Calculated properties

InCuO in Cmme, at 5 GPa | PBEsol | longest distance from O to its first shell of neighbours 1.836 Å | change in volume -13.40 %
cubic perovskite SrNbO<sub>3</sub>, (001) plane strained biaxially by -1% | LDA+SOC | density of states within about 0.2 eV of the Fermi level 0.243 states/eV per atom
NiFe<sub>2</sub>C<sub>2</sub> in No. 58 | PBE | lattice constant a 8.041 Å | lattice constant b 8.161 Å | lattice constant c 2.682 Å
Li<sub>2</sub>SbNbO<sub>6</sub> in No. 148 | HSE06@PBE | computed smallest direct gap 5.230 eV
AuNi<sub>3</sub>In<sub>2</sub> in No. 187 | MACE-MPA-0 (machine-learned potential) (remark: without LO-TO splitting) | highest zone-center phonon 226 cm⁻¹
InAl<sub>5</sub>Sb<sub>6</sub> in No. 25 | PBEsol | computed smallest direct gap 1.033 eV
NaBa3Ru2O9 in P63/mmc | r2SCAN (remark: not the ground state; doubtful: it includes the strain energy of another functional's geometry) | formation energy -2.11 eV per atom
RuCoNi<sub>2</sub> in No. 9, -2.4% uniaxial strain parallel to [100] | PBE | volume 11.6 Å³ per atom
Ir<sub>3</sub>PdFe<sub>3</sub> in No. 146 | PBEsol | density 15.40 g/cm³ | mean distance to the nearest neighbour 2.576 Å | lattice constant a 6.998 Å | lattice constant c 6.485 Å | mean distance from the Ir site to its 12 nearest neighbours 2.648 Å
ordered SrZr<sub>0.5</sub>Ti<sub>0.5</sub>O<sub>3</sub> in No. 123 | PBEsol | formation energy -3.27 eV per atom
21R-carborundum in No. 160, -1% uniaxial strain parallel to [0001] | GFN1-xTB (tight binding) | computed smallest direct gap 2.976 eV; vs measured: unstrained SiC (3C, F-43m): smallest direct gap = 6.0 eV (298 K)
MoNi in P4/mmm, +1.6% biaxial strain in the (001) plane, other dimensions held | MACE-MPA-0 (machine-learned potential) | energy relative to the unstrained cell 10.45 meV/atom | mean in-plane stress, positive in tension 7.588 GPa